Li3Hf9N11 in P2/m by DFT-r2SCAN => density 11.57 g/cm³, formation energy with respect to competing phases 16 meV per atom, energy of cohesion 6.75 eV per atom, density of states at the Fermi level 0.13 per eV per atom
K6Bi2O in C2/c by r²SCAN+rVV10 => density 3.62 g/cm³, formation energy with respect to competing phases 36 meV per atom, energy of cohesion 2.24 eV per atom
MgS2O3 in Pnma by DFT-r2SCAN => volume per atom 14 Å^3/atom
BaYAuTe3 in Cmcm by the study of doping limits (r²SCAN+rVV10, against HSE06's band edges) => n-type doping limit below the CBM 0.73 eV
Ca2AgGaTe4 in P2_1/m by r²SCAN+rVV10 => magnetization M 0.0 Bohr magnetons per atom
Ga3BSe6 in P31m by DFT-HSE06 => computed E_g (direct) 1.23 eV
(21-31)-oriented Li3Ta8Co8Ga3Sn5 surface in R3m, spin polarization neglected by DFT-r2SCAN (remark: may be polar) => surface energy γ 2.3 J m⁻²
Y3Si2 in P6_3mc by DFT-r2SCAN => rigidity modulus 51 GPa, Young's modulus (Y) 124 GPa